Computed values

According to r²SCAN, KNd(SO4)2 [P-1] (at 300 K) has a frequency below which heat is carried in 100 nm grains (50%) of 51 cm-1 and a frequency below which heat is carried in 100 nm grains (90%) of 205 cm-1.

According to r²SCAN, monoclinic MnSc2S4 [C2/m] (at T = 600 K) has a frequency below which heat is carried in 100 nm grains (50%) of 77 cm-1 and a frequency below which heat is carried in 100 nm grains (90%) of 260 cm-1.

At the r²SCAN level, rhombohedral AuAlS2 [R-3m] (at T = 300 K) shows a frequency below which heat is carried in 100 nm grains (50%) of 105 cm-1 and a frequency below which heat is carried in 100 nm grains (90%) of 243 cm-1.

At the r²SCAN level, delafossite YbAgO2 (at T = 300 K) shows a frequency below which heat is carried in 100 nm grains (50%) of 89 cm-1 and a frequency below which heat is carried in 100 nm grains (90%) of 186 cm-1.